Computed values

At the PBEsol level, a neutral Mg self-interstitial (Mgᵢ) in Mg₁₄GaSn (#38) (calculated in a cell of 32 atoms) shows a DOS within ~0.4 eV of E_F of 0.396 states/eV per atom. At the r²SCAN level, copper gallium telluride (#156) (remark: doubtful: the average over energy may be far from the value at the Fermi level itself, and can even change the other way) shows a DOS within ~0.4 eV of E_F of 0.222 states/eV per atom. At the r2SCAN+SOC level, Ge substituting for Al in Co2AlSi2 (P-3m1) (1 in 9) shows a DOS within ~0.4 eV of E_F of 0.302 states/eV per atom. At the HSE06 level, a neutral Ti vacancy (VTi) in ordered Zr₀.₅Ti₁.₅C (#164) (calculated in a cell of 36 atoms) (remark: doubtful: the average over energy may be far from the value at the Fermi level itself, and can even change the other way) shows a DOS within ~0.4 eV of E_F of 0.494 states/eV per atom. At the HISS level, a neutral C vacancy (VC) (next to 5 Ta and 1 Zr) in ZrTa₃C₄ (#139) (calculated in a cell of 40 atoms) shows a DOS within ~0.4 eV of E_F of 0.242 states/eV per atom. According to PBEsol, a neutral Ga self-interstitial (Gaᵢ) in Co₂GaGe₂ (#164) (calculated in a cell of 30 atoms) has a DOS within ~0.4 eV of E_F of 0.384 states/eV per atom. At the PBEsol level, C substituting for N (next to 3 Mo and 3 W) in WMo2CrN4 (P-6m2) (1 in 16) shows a DOS within ~0.4 eV of E_F of 0.515 states/eV per atom. At the HSE06 level, a neutral Cr vacancy (VCr) in Ti₃CrN₄ (#166) (calculated in a cell of 32 atoms) shows a DOS within ~0.4 eV of E_F of 0.232 states/eV per atom, a spin polarization near E_F of -25.82 %, a total magnetic moment per cell of 6.682 μ_B and a maximum atom-resolved spin moment of 2.386 μ_B.